Simulation summary

m-HfO2, W–Si complex (WHf–SiHf), charge 0, spin 1, about C1 symmetry, nucleus: Hf with 7 O at 2.03 to 2.30 Å, 3.32 Å from the atom with the most spin by r2SCAN on HSE06 geometries (remark: hardly checked against measurements for such a metal; the isotropic part lacks core polarization) => A_iso(¹⁷⁷Hf) 9.74 MHz, axial part (A∥ − A_iso)/2 of the ¹⁷⁷Hf hyperfine tensor 0.29 MHz
ZrHfO4 (space group #7), Y–Al complex (YZr–AlZr), polar orthorhombic phase, Hf and Zr in alternate (001) planes, charge -1, spin 1/2, about C1 symmetry, nucleus: Hf with 7 O at 2.06 to 2.32 Å, 3.58 Å from the atom with the most spin by r2SCAN on HSE06 geometries (remark: this charge is never the stable one; the isotropic part lacks core polarization) => A_iso(¹⁷⁷Hf) -5.62 MHz, axial part (A∥ − A_iso)/2 of the ¹⁷⁷Hf hyperfine tensor 0.32 MHz